Calculated properties

Within harmonic transition-state theory on RPBE//rev-vdW-DF2, the reaction SiF3I* → SiF2I* + F* on Si-terminated PtSi(011) (axes b < a < c) (remark: further bonds break past the saddle) is found to have a log10 of the backward rate constant in s⁻¹ (300 °C, per site at unit coverages) of -6.0 and a log10 of the reaction probability per collision from the gas (300 °C) of -14.1.

the reaction Al(N(CH3)2)(CH3)2* → Al(N(CH3)2)(CH3)* + CH3* on Al-terminated γ-TiAl(110) was studied in harmonic transition-state theory on rev-vdW-DF2 (remark: this method missed its lab check on barriers; no saddle was found on the path), where its log10 of the backward rate constant in s⁻¹ (300 °C, per site at unit coverages) equals 10.5 and its log10 of the reaction probability per collision from the gas (300 °C) equals 0.0.